Crystal & Space group & Functional & Result \\
\hline
TlBaVS₄ & P2₁/m, No. 11 & r²SCAN + spin-orbit coupling & spin splitting of the valence band 0.00 meV; k-linear spin-splitting coefficient of the valence band 0.00 eV Å; spin splitting ΔCB 0.00 meV; spin-splitting coefficient α for conduction electrons 0.00 eV Å \\
NpV2O6 & C2/m & r²SCAN+U & size of the spin moment per neptunium atom with spin-orbit interaction included 2.52 Bohr magnetons; size of the spin moment per vanadium atom with spin-orbit interaction included 0.83 Bohr magnetons; total ms (with SOC) 4.87 μB per formula unit \\